| Crystal | Space group | Case | Functional | Remark | Result |
|---|---|---|---|---|---|
| monoclinic MoTe$_2$ | - | 2D sheet, 2L | LDA | - | electronic DOS in a window of about ±0.2 eV centered on the Fermi energy 0.322 states/eV per atom |
| hexagonal ordered Hf$_{0.75}$Zr$_{0.25}$ | P$\bar{6}$m2 | (11$\bar{2}$0)-oriented surface, t$_{film}$ = 6.4 Å | PBE | doubtful | electronic DOS in a window of about ±0.2 eV centered on the Fermi energy 1.037 states/eV per atom |
| cubic AuLiGa | F$\bar{4}$3m | - | PBE+D3(BJ) | - | electronic DOS in a window of about ±0.2 eV centered on the Fermi energy 0.427 states/eV per atom; average Fermi velocity 8.813 10⁵ m/s |
| NaAlSi | - | slab model of the (100) surface, roughly 8 Å in thickness, outermost Al sites occupied by Tl | rev-vdW-DF2 | - | electronic DOS in a window of about ±0.2 eV centered on the Fermi energy 0.400 states/eV per atom |
| hcp La | - | (0001)-oriented surface, t$_{film}$ = 6.0 Å | r2SCAN+D3(BJ) | - | electronic DOS in a window of about ±0.2 eV centered on the Fermi energy 1.462 states/eV per atom |
| orthorhombic TiSi | Cmmm | - | r²SCAN | - | electronic DOS in a window of about ±0.2 eV centered on the Fermi energy 0.535 states/eV per atom |
| NbN | - | slab model of the (11$\bar{2}$0) surface, roughly 9 Å in thickness, outermost Nb sites occupied by In | LDA | - | electronic DOS in a window of about ±0.2 eV centered on the Fermi energy 0.309 states/eV per atom |
| Ni$_2$Ag$_3$ | - | slab model of the (100) surface, roughly 8 Å in thickness, outermost Ag sites occupied by Au | r²SCAN | doubtful | electronic DOS in a window of about ±0.2 eV centered on the Fermi energy 0.762 states/eV per atom; spin polarization near the Fermi level -60.10 % |
| Ru3Ga4 | C2/m | (001) surface, 4.8 Å film | r²SCAN | - | electronic DOS in a window of about ±0.2 eV centered on the Fermi energy 1.108 states/eV per atom |
| rhombohedral MgRuN$_2$ | R3m | (11$\bar{2}$0)-oriented surface, t$_{film}$ = 6.5 Å | PBEsol | - | electronic DOS in a window of about ±0.2 eV centered on the Fermi energy 0.496 states/eV per atom |
| anti-CdI2-type Ag$_2$F | - | - | PBE | - | electronic DOS in a window of about ±0.2 eV centered on the Fermi energy 0.129 states/eV per atom |
| monoclinic Sn$_4$Ge$_3$ | C2/m | (001)-oriented surface, t$_{film}$ = 18.5 Å | PBE | - | electronic DOS in a window of about ±0.2 eV centered on the Fermi energy 0.491 states/eV per atom |
| Ni3C | R-3c | (10-10) surface, 5.2 Å film | r²SCAN | doubtful | electronic DOS in a window of about ±0.2 eV centered on the Fermi energy 0.597 states/eV per atom |
| Mg2ZnSi2 | P2/c | - | PBE+D4 | - | electronic DOS in a window of about ±0.2 eV centered on the Fermi energy 0.252 states/eV per atom |
| TaN | P-62m | (10-10) surface, 16.5 Å film | PBE | - | electronic DOS in a window of about ±0.2 eV centered on the Fermi energy 0.243 states/eV per atom |
| ordered Ta$_{0.5}$Nb$_{0.5}$N | - | slab model of the (10$\bar{1}$0) surface, film thickness ~10 Å | PW91 | - | electronic DOS in a window of about ±0.2 eV centered on the Fermi energy 0.412 states/eV per atom |
| orthorhombic ordered Zr$_{0.5}$Ti$_{0.5}$N | Pmmn | (001)-oriented surface, t$_{film}$ = 12.4 Å | r2SCAN+rVV10 | - | electronic DOS in a window of about ±0.2 eV centered on the Fermi energy 0.493 states/eV per atom |
| MgPt$_2$Al | - | slab model of the (001) surface, around 10 Å in thickness, indices relative to the ordered structure's axes | r²SCAN | doubtful | electronic DOS in a window of about ±0.2 eV centered on the Fermi energy 0.376 states/eV per atom |
| trigonal W$_2$Mo | P$\bar{3}$m1 | (10$\bar{1}$0)-oriented surface, t$_{film}$ = 7.7 Å | PBEsol | - | electronic DOS in a window of about ±0.2 eV centered on the Fermi energy 0.884 states/eV per atom |
| rhombohedral TaNbCN | R3m | (11$\bar{2}$0)-oriented surface, t$_{film}$ = 9.5 Å | PBE | - | electronic DOS in a window of about ±0.2 eV centered on the Fermi energy 0.464 states/eV per atom |
| delafossite PdCoO$_2$ | - | (11$\bar{2}$0)-oriented surface, t$_{film}$ = 5.6 Å | PBE | - | electronic DOS in a window of about ±0.2 eV centered on the Fermi energy 0.756 states/eV per atom |
| Ag | - | (111)-oriented surface, t$_{film}$ = 7.2 Å | revPBE | - | electronic DOS in a window of about ±0.2 eV centered on the Fermi energy 0.300 states/eV per atom |
| Co | - | slab model of the (001) surface, roughly 14 Å in thickness, outermost Co sites occupied by Ni | PBEsol | - | electronic DOS in a window of about ±0.2 eV centered on the Fermi energy 1.209 states/eV per atom; spin polarization near the Fermi level -74.11 %; maximum spin magnetic moment on a single atom 1.694 μ_B |
| orthorhombic Fe$_2$PtNi | Pmmm | (110)-oriented surface, t$_{film}$ = 6.4 Å | WC | - | electronic DOS in a window of about ±0.2 eV centered on the Fermi energy 0.851 states/eV per atom; spin polarization near the Fermi level -65.17 %; maximum spin magnetic moment on a single atom 2.843 μ_B |
| half-Heusler LuAuSn | - | (110)-oriented surface, t$_{film}$ = 7.1 Å | r²SCAN | - | electronic DOS in a window of about ±0.2 eV centered on the Fermi energy 0.903 states/eV per atom |
| GeSSe | P2/m | sheet, 2 layers | PBEsol | doubtful | electronic DOS in a window of about ±0.2 eV centered on the Fermi energy 0.148 states/eV per atom |
| tetragonal TaRuN | P4/nmm | (100)-oriented surface, t$_{film}$ = 7.6 Å | r²SCAN | - | electronic DOS in a window of about ±0.2 eV centered on the Fermi energy 0.475 states/eV per atom |
| tetragonal ZnZr$_2$ | I4/mmm | (101)-oriented surface, t$_{film}$ = 12.6 Å | PBE | - | electronic DOS in a window of about ±0.2 eV centered on the Fermi energy 1.111 states/eV per atom |
| Ni | - | slab model of the (111) surface, roughly 12 Å in thickness, outermost Ni sites occupied by Pd | PBE | - | electronic DOS in a window of about ±0.2 eV centered on the Fermi energy 1.487 states/eV per atom; spin polarization near the Fermi level -72.71 %; maximum spin magnetic moment on a single atom 0.726 μ_B |
| orthorhombic Sc$_2$Pt$_3$Si$_2$ | Pbam | (010)-oriented surface, t$_{film}$ = 13.0 Å | PBEsol | - | electronic DOS in a window of about ±0.2 eV centered on the Fermi energy 0.391 states/eV per atom |
| Rh | Fm-3m | (001) surface, 20.9 Å film | PBE | - | electronic DOS in a window of about ±0.2 eV centered on the Fermi energy 1.377 states/eV per atom |
| trigonal In$_2$AlAsSb$_2$ | P3m1 | - | PBEsol | - | electronic DOS in a window of about ±0.2 eV centered on the Fermi energy 0.045 states/eV per atom |